DFT results

1. NaSn2 in C2/m: PBEsol density of states N(E) averaged over approximately E$_{F}$ ± 0.4 eV 0.184 states/eV per atom
2. Si$_{4}$GeC$_{3}$ in P$\bar{4}$3m: PBEsol (remark: doubtful) density of states N(E) averaged over approximately E$_{F}$ ± 0.4 eV 0.101 states/eV per atom
3. PtNiS$_{2}$ in R3m, neutral vacant Pt site (Va$_{Pt}$), supercell of 28 atoms: LDA density of states N(E) averaged over approximately E$_{F}$ ± 0.4 eV 0.610 states/eV per atom
4. Mg$_{4}$SnSi in P4/mmm: PBE density of states N(E) averaged over approximately E$_{F}$ ± 0.4 eV 0.111 states/eV per atom, highest Γ-point phonon frequency of the simulation cell 301.5 1/cm
5. W$_{3}$Mo$_{5}$N$_{8}$ in Pm, neutral O interstitial (O$_{i}$), supercell of 32 atoms: r2SCAN+rVV10 density of states N(E) averaged over approximately E$_{F}$ ± 0.4 eV 0.366 states/eV per atom
6. HfReSi in P31m, neutral Hf-on-Re antisite (Hf$_{Re}$), supercell of 27 atoms: r2SCAN density of states N(E) averaged over approximately E$_{F}$ ± 0.4 eV 0.340 states/eV per atom
7. InGaTe$_{2}$ in R$\bar{3}$m, substitutional As on the Te site (As$_{Te}$), As doping level: 25%: PBE density of states N(E) averaged over approximately E$_{F}$ ± 0.4 eV 0.318 states/eV per atom
8. HfNiSi$_{2}$ in Pmn2$_{1}$, substitutional Al on the Ni site (Al$_{Ni}$), Al doping level: 25%: r2SCAN+rVV10+SOC density of states N(E) averaged over approximately E$_{F}$ ± 0.4 eV 0.398 states/eV per atom
9. MoTaS$_{3}$Se in P3m1: LDA (remark: doubtful) density of states N(E) averaged over approximately E$_{F}$ ± 0.4 eV 0.354 states/eV per atom
10. Hf2Nb3WN6 in P3m1, Ta substituting for W, 1 in 4: PBE density of states N(E) averaged over approximately E$_{F}$ ± 0.4 eV 0.302 states/eV per atom
11. L12 Ag$_{3}$Au: PW91 density of states N(E) averaged over approximately E$_{F}$ ± 0.4 eV 0.282 states/eV per atom
12. WMoTe$_{4}$, substitutional Bi on the Mo site (Bi$_{Mo}$) in a sheet, 1-in-6 replacement: PBE density of states N(E) averaged over approximately E$_{F}$ ± 0.4 eV 0.353 states/eV per atom